Simulation summary

[hybrid DFT (HSE06)] zirconium(IV) silicate (No. 141), substitutional indium on the silicon site (In(Si)) (remark: this charge state isn't settled): distance from the In atom to its nearest neighbour, O (charge +3) = 1.96 Å, displacement of the In atom from the lattice site (charge +3) = 1.71 Å, distance from the In atom to its nearest neighbour, O (charge +2) = 1.92 Å, displacement of the In atom from the lattice site (charge +2) = 1.43 Å, distance from the In atom to its nearest neighbour, O (charge -1) = 1.94 Å, displacement of the In atom from the lattice site (charge -1) = 0.01 Å